[ωB97X-D3(BJ)] gas-phase reaction Ni(CH2CHCH2)2 + CH3OH → Ni(CH2CHCH2)(CH3O) + CH3CHCH2: molar activation entropy from infinitely separated reactants along the singlet reaction path at 1 bar and 298 K = -153.5 J/(mol K), zero-point energy of the singlet transition state relative to the separated reactants = -7.4 kJ mol⁻¹
[HISS] Al_In point defect close to the interface of amorphous HfO2 on amorphous In2O3, a-In2O3 side of interface 1, d = 3.0 Å (remark: one site in one model; shallow levels aren't counted): most stable defect charge state with the Fermi energy at the amorphous In2O3 valence-band edge = 2 e, stable defect charge for the Fermi level at the bottom of the conduction band of amorphous In2O3 = 0.00 e
[a collision-limit estimate on ωB97M(2)//PBE0-D3(BJ)] gas-phase reaction In(NEtMe)3 → In(NEtMe)2 + NEtMe (remark: not checked against measurements): log10(k∞,max/s⁻¹) at 200 °C = -5.8, log10(k∞,max/s⁻¹) at 300 °C = -1.3, log10(k∞,max/s⁻¹) at 400 °C = 1.9
[r2SCAN-D4//ωB97X-D3(BJ)] gaseous SiMe, name: methylsilicon (remark: not checked against measurements): vertical ionization energy = 7.27 eV, ionization energy (adiabatic) = 7.17 eV, electron affinity (vertical) = 0.92 eV, VDE of the anion = 1.06 eV
[transition-state theory on r2SCAN+rVV10] Cu2O(100) with 5.6 bridging OH/nm² (model of native copper oxide), reaction C4H12NOSi* + H2O → C4H13NOSi + OH* at a full inhibitor layer of bis(dimethylamino)dimethylsilane (bound by SiMe2(NMe2)2 + H* → SiC4H12N* + C2H7N; 1.4 per nm²), 1.43 nm² supercell, gas pressure 10 Pa (remark: this method missed its lab check on layers' densities and losses; the saddle may be that of another motion): kB T² d ln k/dT for the reaction from the adsorbed state at 250 °C = 1.46 eV, log10(A / s⁻¹) for the reaction from the adsorbed state at 250 °C = 13.3, log10 of the rate constant from the adsorbed state in s⁻¹ at 250 °C = -0.7, lg(k_rev/s⁻¹), T = 250 °C = 12.4, log10 of the reaction probability per impingement at T = 250 °C = -11.2
[ωB97M-V//ωB97X-D3(BJ)] gaseous InMeBr2, name: dibromo(methyl)indium: Br 4p contribution to the hole orbital after ionisation without geometry relaxation = 80 %, C 2p contribution to the hole orbital after ionisation without geometry relaxation = 16 %, √⟨r²⟩ of the orbital emptied upon vertical ionization = 2.2 Å
[transition-state theory on HSE06-D3(BJ)//r2SCAN+rVV10] methylated amorphous SiO2 with 2.8 Si-CH3/nm² and 1.4 OH/nm² (model of SiOCH), reaction O-H* + Ru(EtCp)(NC4H4) → O-Ru(NC4H4)* + EtCpH (Ru(EtCp)(NC4H4) = (ethylcyclopentadienyl)(pyrrolyl)ruthenium), 1.45 nm² supercell, gas pressure 10 Pa (remark: r2SCAN+rVV10 missed its lab check on sticking probabilities; a lower path may exist; one patch of a glass that a learned potential made; the product can fall back, so it assumes a further step that takes 1 s; the slab may have a lower form; with estimated vibrations): log10 of net reaction events per site per second at 150 °C, disregarding competing reactions = -21.8, log10 of net reaction events per site per second at 250 °C, disregarding competing reactions = -19.4, log10 of net reaction events per site per second at 350 °C, disregarding competing reactions = -15.9, log10 of net reaction events per site per second at 450 °C, disregarding competing reactions = -13.5
[rev-vdW-DF2] P_Mo in Mo(111) (site depth 5.2 Å): h_P above the clean-surface top atomic plane = -5.24 Å, P offset from the lattice site = 0.05 Å, shortest d(P–Mo) = 2.60 Å, Bader charge on P = -0.88 e, largest shift in a host atom's position = 0.08 Å
[CCSD(T)//ωB97X-D3(BJ)] the gas-phase dissociative ionization e⁻ + Al(tBu)2 → Al(tBu) + tBu⁺ + 2 e⁻ (remark: not checked against measurements): thermochemical threshold at 0 K = 8.17 eV
[PBEsol on r2SCAN geometries] ruthenium (Ru) (space group No. 225), O interstitial at the (111) CTB (remark: not checked against measurements): minimum segregation energy over the fault sites (E_seg < 0 when bound) = 0.217 eV, segregation energy at the lowest-energy site near the fault (negative = bound) = 0.106 eV
[ωB97M-V//ωB97X-D3(BJ)] the gas-phase dissociative electron attachment e⁻ + CuCp(C2Me2) → Cu(C2Me2) + Cp⁻, C2Me2: 2-butyne (remark: not checked against measurements): thermochemical threshold at 0 K = 1.75 eV
[r2SCAN-D4//ωB97X-D3(BJ)] gas-phase dissociative electron attachment e⁻ + EtPO3H2 → CH3CHP(O)(OH)2⁻ + H, parent molecule: ethylphosphonic acid (remark: not checked against measurements): thermochemical threshold at 0 K = 2.63 eV
[r2SCAN+rVV10//rev-vdW-DF2] dissociation of cyclo[CH(SiCl2)CHCHCHCH]* into cyclo[CH(SiCl)CHCHCHCH]* and Cl* on the Si-terminated (112) surface of tetragonal MoSi2 (remark: the same calculation in rev-vdW-DF2 missed its lab check; the surface itself rearranges): activation energy from the adsorbed reactant = 0.92 eV
[scalar-relativistic PBE0] isolated system of one neutral argon atom and one neutral indium atom, state: lowest found, energy reference: free atoms (remark: not checked against measurements): interatomic potential at 0.25 Å = 9228.7 eV, interatomic potential at 0.3 Å = 6166.9 eV, interatomic potential at 0.35 Å = 4193.8 eV, interatomic potential at 0.4 Å = 2940.1 eV, interatomic potential at 0.45 Å = 2131.4 eV, interatomic potential at 0.5 Å = 1588.2 eV
[transition-state theory on r2SCAN+rVV10] amorphous HfO2 surface bearing 6.7 OH groups per nm², (cyclopentadienyl)tris(dimethylamido)hafnium adsorbed on a full inhibitor layer of bis(dimethylamino)dimethylsilane (bound by SiMe2(NMe2)2 + H* → SiC4H12N* + C2H7N; 1.7 per nm²), less one molecule per cell,, 1.19 nm² supercell, gas pressure 10 Pa (remark: not checked against measurements; one patch of a glass that a learned potential made; with estimated vibrations): log10 of the equilibrium fractional coverage by the intact molecule at 250 °C, ignoring reactions = -2.3
[B3LYP-D4/C-PCM with 12 explicit outer waters] [Cr(C4H4O6)(H2O)4]+ in water, octahedral, quartet, ligand bound by 1 alcohol O and 1 carboxyl O, protonated at alcohol O and carboxyl O; ligand, in any protonation state: L-tartrate: mean bond length from Cr to the ligand's alcohol O = 1.918 Å, mean Cr–O_carboxyl distance = 1.961 Å, average Cr–OH₂ bond length = 2.022 Å, hydrogen-bond number NHB (donor: solute, acceptor: outer waters) = 7, number of H-bonds accepted by the solute from the outer waters = 4